Calculated properties

formula	case	method	remark	binding energy of occupied level 5, counted from the highest, with levels of like energy grouped [eV]	binding energy of occupied level 6, counted from the highest, with levels of like energy grouped [eV]	binding energy of occupied level 7, counted from the highest, with levels of like energy grouped [eV]	binding energy of occupied level 8, counted from the highest, with levels of like energy grouped [eV]
gaseous BF3	name: boron trifluoride	G0W0@ωB97X-D3(BJ)//ωB97X-D3(BJ)	not checked against measurements	20.1	21.3	38.9	40.0